bare ZrN(100), ordered monolayer of the thiol C8H18S (R-SH → RS* + ½ H2, R = octyl) by BEEF-vdW on rev-vdW-DF2 geometries (remark: not checked against measurements; a small difference, which magnifies errors) → differential reaction energy per molecule from 3.18 to 3.82 molecules/nm² (negative = favorable) -2.1 eV, differential reaction energy per molecule from 3.82 to 4.77 molecules/nm² (negative = favorable) -2.2 eV
bare Ta(110), ordered monolayer of the thiol C11H22S (R-SH → RS* + ½ H2, R = undec-10-enyl) by r2SCAN+rVV10 on rev-vdW-DF2 geometries (remark: not checked against measurements; a small difference, which magnifies errors) → differential reaction energy per molecule from 3.72 to 4.35 molecules/nm² (negative = favorable) -3.6 eV, differential reaction energy per molecule from 4.35 to 5.21 molecules/nm² (negative = favorable) -3.0 eV
clean hexagonal La$_2$O$_3$(0001), ordered monolayer of the alcohol C4H10O (R-OH → RO* + H*, R = butyl, H* on a surface anion) by rev-vdW-DF2 (remark: not checked against measurements; a small difference, which magnifies errors; at one density or more, includes a rearrangement of the surface) → differential reaction energy per molecule from 2.99 to 3.74 molecules/nm² (negative = favorable) -1.6 eV, differential reaction energy per molecule from 3.74 to 4.99 molecules/nm² (negative = favorable) -1.4 eV
pristine AlN(10$\bar{1}$0), ordered monolayer of the carboxylic acid C3H6O2 (R-COOH → RCOO* + H*, R = ethyl, H* on a surface anion) by r2SCAN+rVV10 on rev-vdW-DF2 geometries (remark: not checked against measurements; a small difference, which magnifies errors) → differential reaction energy per molecule from 2.59 to 3.24 molecules/nm² (negative = favorable) -4.9 eV, differential reaction energy per molecule from 3.24 to 4.32 molecules/nm² (negative = favorable) -2.7 eV
clean nickel (111) surface, ordered monolayer of the thiol C6H6S (R-SH → RS* + ½ H2, R = phenyl) by BEEF-vdW on rev-vdW-DF2 geometries (remark: not checked against measurements; a small difference, which magnifies errors; at one density or more, a ring has leant over, and binds through its carbons) → differential reaction energy per molecule from 3.21 to 3.85 molecules/nm² (negative = favorable) -2.1 eV, differential reaction energy per molecule from 3.85 to 4.81 molecules/nm² (negative = favorable) -1.9 eV
clean silver (111) surface, ordered monolayer of the sulfonic acid C6H6O3S (R-SO3H → RSO3* + ½ H2, R = phenyl) by r2SCAN+rVV10 on rev-vdW-DF2 geometries (remark: not checked against measurements; a small difference, which magnifies errors) → differential reaction energy per molecule from 3.47 to 3.97 molecules/nm² (negative = favorable) -2.1 eV, differential reaction energy per molecule from 3.97 to 4.63 molecules/nm² (negative = favorable) -2.1 eV
clean rhodium (111) surface, ordered monolayer of the carboxylic acid C8H8O2 (R-COOH → RCOO* + ½ H2, R = benzyl) by rev-vdW-DF2 (remark: not checked against measurements; a small difference, which magnifies errors) → differential reaction energy per molecule from 3.22 to 4.02 molecules/nm² (negative = favorable) -1.4 eV, differential reaction energy per molecule from 4.02 to 4.60 molecules/nm² (negative = favorable) 0.3 eV
hydroxylated α-Al2O3(0001), with 15.3 bridging OH per nm², ordered monolayer of the aminosilane C10H12F5NSi (O-H* + R-SiMe2(NMe2) → O-SiMe2R* + HNMe2, R = pentafluorophenyl) by rev-vdW-DF2 (remark: not checked against measurements; a small difference, which magnifies errors; at one density or more, includes a rearrangement of the surface) → differential reaction energy per molecule from 2.56 to 3.41 molecules/nm² (negative = favorable) 5.1 eV
clean copper (100) surface, ordered monolayer of the alkyne C12H5F17 (R-C≡CH → RCC* + ½ H2, R = 1H,1H,2H,2H-perfluorodecyl) by r2SCAN+rVV10 on rev-vdW-DF2 geometries (remark: not checked against measurements; a small difference, which magnifies errors) → differential reaction energy per molecule from 2.25 to 2.63 molecules/nm² (negative = favorable) -2.8 eV, differential reaction energy per molecule from 2.63 to 3.16 molecules/nm² (negative = favorable) -2.3 eV
bare Mo(110), ordered monolayer of the carboxylic acid C19H38O2 (R-COOH → RCOO* + ½ H2, R = octadecyl) by rev-vdW-DF2 (remark: not checked against measurements; a small difference, which magnifies errors; at one density or more, a carboxylate has bent over, and binds through its carbon too) → differential reaction energy per molecule from 4.09 to 4.77 molecules/nm² (negative = favorable) -3.6 eV
pristine TiC(100), ordered monolayer of the amine C4H11N (R-NH2 → RNH2*, R = butyl) by rev-vdW-DF2 (remark: not checked against measurements; a small difference, which magnifies errors) → differential reaction energy per molecule from 3.57 to 4.29 molecules/nm² (negative = favorable) -0.8 eV, differential reaction energy per molecule from 4.29 to 5.36 molecules/nm² (negative = favorable) -0.9 eV
pristine MgO(100), ordered monolayer of the thiol C6H6S (R-SH → RS* + H*, R = phenyl, H* on a surface anion) by r2SCAN+rVV10 on rev-vdW-DF2 geometries (remark: not checked against measurements; a small difference, which magnifies errors; at one density or more, protons moved, so the layer isn't quite the equation's product) → differential reaction energy per molecule from 3.25 to 3.79 molecules/nm² (negative = favorable) -0.8 eV, differential reaction energy per molecule from 3.79 to 4.55 molecules/nm² (negative = favorable) -1.0 eV
bare wurtzite ZnO(10$\bar{1}$0), ordered monolayer of the phosphonic acid C11H23O3P (R-PO(OH)2 → RPO3H* + H*, R = undec-10-enyl, H* on a surface anion) by BEEF-vdW on rev-vdW-DF2 geometries (remark: not checked against measurements; a small difference, which magnifies errors; at one density or more, a proton has passed between the heads, so the equation gives their average form) → differential reaction energy per molecule from 2.98 to 3.98 molecules/nm² (negative = favorable) -1.7 eV
pristine RuAl(110), ordered monolayer of the carboxylic acid C11H5F17O2 (R-COOH → RCOO* + ½ H2, R = 1H,1H,2H,2H-perfluorodecyl) by optB88-vdW on rev-vdW-DF2 geometries (remark: not checked against measurements; r2SCAN+rVV10's magnetism here may be an artefact; a small difference, which magnifies errors) → differential reaction energy per molecule from 2.28 to 2.66 molecules/nm² (negative = favorable) -3.0 eV, differential reaction energy per molecule from 2.66 to 3.19 molecules/nm² (negative = favorable) -2.1 eV
bare GaN(10-10), ordered monolayer of the phosphonic acid C2H7O3P (R-PO(OH)2 → RPO3H* + H*, R = ethyl, H* on a surface anion) by BEEF-vdW on rev-vdW-DF2 geometries (remark: not checked against measurements; a small difference, which magnifies errors; at one density or more, protons moved, so the layer isn't quite the equation's product) → differential reaction energy per molecule from 2.43 to 3.04 molecules/nm² (negative = favorable) -5.4 eV, differential reaction energy per molecule from 3.04 to 4.06 molecules/nm² (negative = favorable) -1.2 eV
bare RuO2(110), ordered monolayer of the carboxylic acid C19H38O2 (R-COOH → RCOO* + H*, R = octadecyl, H* on a surface anion) by rev-vdW-DF2 (remark: not checked against measurements; r2SCAN+rVV10's magnetism here may be an artefact; a small difference, which magnifies errors; at one density or more, without spin, though the layer may be magnetic) → differential reaction energy per molecule from 2.55 to 3.40 molecules/nm² (negative = favorable) -3.0 eV
($\bar{1}$11) face of bare monoclinic ZrO$_2$, ordered monolayer of the sulfonic acid C10H5F17O3S (R-SO3H → RSO3* + H*, R = 1H,1H,2H,2H-perfluorodecyl, H* on a surface anion) by r2SCAN+rVV10 on rev-vdW-DF2 geometries (remark: not checked against measurements; a small difference, which magnifies errors) → differential reaction energy per molecule from 2.25 to 3.38 molecules/nm² (negative = favorable) -3.2 eV
bare rutile SnO2(110), ordered monolayer of the phosphonic acid C6H2F5O3P (R-PO(OH)2 → RPO3H* + H*, R = pentafluorophenyl, H* on a surface anion) by r2SCAN+rVV10 on rev-vdW-DF2 geometries (remark: not checked against measurements; sensitive to the slab's thickness; a small difference, which magnifies errors; at one density or more, protons moved, so the layer isn't quite the equation's product) → differential reaction energy per molecule from 1.86 to 2.33 molecules/nm² (negative = favorable) -4.3 eV, differential reaction energy per molecule from 2.33 to 3.11 molecules/nm² (negative = favorable) -2.4 eV
clean aluminum (111) surface, ordered monolayer of the sulfonic acid C10H5F17O3S (R-SO3H → RSO3* + ½ H2, R = 1H,1H,2H,2H-perfluorodecyl) by BEEF-vdW on rev-vdW-DF2 geometries (remark: not checked against measurements; a thicker slab binds a little more weakly; a small difference, which magnifies errors) → differential reaction energy per molecule from 2.42 to 2.90 molecules/nm² (negative = favorable) -3.0 eV, differential reaction energy per molecule from 2.90 to 3.63 molecules/nm² (negative = favorable) -3.6 eV
clean tungsten (110) surface, ordered monolayer of the carboxylic acid C9H18O2 (R-COOH → RCOO* + ½ H2, R = octyl) by BEEF-vdW on rev-vdW-DF2 geometries (remark: not checked against measurements; a small difference, which magnifies errors; at one density or more, a carboxylate has bent over, and binds through its carbon too) → differential reaction energy per molecule from 4.04 to 4.72 molecules/nm² (negative = favorable) -1.3 eV
pristine NiAl(110), ordered monolayer of the carboxylic acid C7H5F9O2 (R-COOH → RCOO* + ½ H2, R = 1H,1H,2H,2H-perfluorohexyl) by r2SCAN+rVV10 on rev-vdW-DF2 geometries (remark: not checked against measurements; a small difference, which magnifies errors) → differential reaction energy per molecule from 2.47 to 2.89 molecules/nm² (negative = favorable) -2.4 eV, differential reaction energy per molecule from 2.89 to 3.46 molecules/nm² (negative = favorable) -1.4 eV
($\bar{1}$11) face of bare monoclinic HfO$_2$, ordered monolayer of the phosphonic acid C7H9O3P (R-PO(OH)2 → RPO3H* + H*, R = benzyl, H* on a surface anion) by optB88-vdW on rev-vdW-DF2 geometries (remark: not checked against measurements; a small difference, which magnifies errors; at one density or more, a proton has passed between the heads, so the equation gives their average form; at one density or more, protons moved, so the layer isn't quite the equation's product) → differential reaction energy per molecule from 2.29 to 4.58 molecules/nm² (negative = favorable) -2.1 eV
(001) face of bare monoclinic WO$_3$, ordered monolayer of the thiol C6HF5S (R-SH → RS* + H*, R = pentafluorophenyl, H* on a surface anion) by optB88-vdW on rev-vdW-DF2 geometries (remark: not checked against measurements; a small difference, which magnifies errors; at one density or more, protons moved, so the layer isn't quite the equation's product) → differential reaction energy per molecule from 1.84 to 3.69 molecules/nm² (negative = favorable) -1.3 eV
adsorbate-free rutile-type TiO$_2$(110), ordered monolayer of the sulfonic acid C10H5F17O3S (R-SO3H → RSO3* + H*, R = 1H,1H,2H,2H-perfluorodecyl, H* on a surface anion) by optB88-vdW on rev-vdW-DF2 geometries (remark: not checked against measurements; sensitive to the slab's thickness; a small difference, which magnifies errors) → differential reaction energy per molecule from 2.09 to 2.61 molecules/nm² (negative = favorable) -3.3 eV, differential reaction energy per molecule from 2.61 to 3.49 molecules/nm² (negative = favorable) -1.8 eV
diamond(111), with one H on each top C atom, ordered monolayer of the alkene C10H20 (C-H* + R-CH=CH2 → C-CH2CH2R*, R = octyl) by optB88-vdW on rev-vdW-DF2 geometries (remark: not checked against measurements; a small difference, which magnifies errors) → differential reaction energy per molecule from 3.65 to 4.56 molecules/nm² (negative = favorable) -1.8 eV, differential reaction energy per molecule from 4.56 to 5.21 molecules/nm² (negative = favorable) -1.0 eV
bare TiN(100), ordered monolayer of the carboxylic acid C12H22O2 (R-COOH → RCOO* + ½ H2, R = undec-10-enyl) by r2SCAN+rVV10 on rev-vdW-DF2 geometries (remark: not checked against measurements; a small difference, which magnifies errors) → differential reaction energy per molecule from 3.20 to 3.74 molecules/nm² (negative = favorable) -4.3 eV, differential reaction energy per molecule from 3.74 to 4.48 molecules/nm² (negative = favorable) -3.4 eV
clean β-Mo$_2$N(001) slab, ordered monolayer of the carboxylic acid C5H10O2 (R-COOH → RCOO* + ½ H2, R = butyl) by BEEF-vdW on rev-vdW-DF2 geometries (remark: not checked against measurements; r2SCAN+rVV10's magnetism here may be an artefact; the uncoated surface has a lower, rebuilt form; a small difference, which magnifies errors) → differential reaction energy per molecule from 3.69 to 5.54 molecules/nm² (negative = favorable) -2.1 eV
bare Ir(111), ordered monolayer of the thiol C7H8S (R-SH → RS* + ½ H2, R = benzyl) by rev-vdW-DF2 (remark: not checked against measurements; a thicker slab probably binds a little more strongly; a small difference, which magnifies errors) → differential reaction energy per molecule from 3.93 to 4.49 molecules/nm² (negative = favorable) -1.1 eV, differential reaction energy per molecule from 4.49 to 5.24 molecules/nm² (negative = favorable) -1.6 eV
clean palladium (111) surface, ordered monolayer of the phosphonic acid C8H19O3P (R-PO(OH)2 → RPO3H* + ½ H2, R = octyl) by optB88-vdW on rev-vdW-DF2 geometries (remark: not checked against measurements; r2SCAN+rVV10's magnetism here may be an artefact; a small difference, which magnifies errors) → differential reaction energy per molecule from 4.36 to 5.09 molecules/nm² (negative = favorable) -1.2 eV
bare Pt(111), ordered monolayer of the phosphonic acid C11H23O3P (R-PO(OH)2 → RPO3H* + ½ H2, R = undec-10-enyl) by rev-vdW-DF2 (remark: not checked against measurements; a small difference, which magnifies errors; at one density or more, includes a rearrangement of the surface) → differential reaction energy per molecule from 4.28 to 5.00 molecules/nm² (negative = favorable) -1.6 eV
clean ruthenium (0001) surface, ordered monolayer of the phosphonic acid C7H9O3P (R-PO(OH)2 → RPO3H* + ½ H2, R = benzyl) by optB88-vdW on rev-vdW-DF2 geometries (remark: not checked against measurements; a small difference, which magnifies errors) → differential reaction energy per molecule from 3.17 to 3.97 molecules/nm² (negative = favorable) -2.9 eV, differential reaction energy per molecule from 3.97 to 4.54 molecules/nm² (negative = favorable) -1.0 eV
clean gold (111) surface, ordered monolayer of the phosphonic acid C11H25O3P (R-PO(OH)2 → RPO3H* + ½ H2, R = undecyl) by optB88-vdW on rev-vdW-DF2 geometries (remark: not checked against measurements; without the herringbone reconstruction; a small difference, which magnifies errors) → differential reaction energy per molecule from 3.43 to 3.92 molecules/nm² (negative = favorable) -1.7 eV, differential reaction energy per molecule from 3.92 to 4.58 molecules/nm² (negative = favorable) -2.4 eV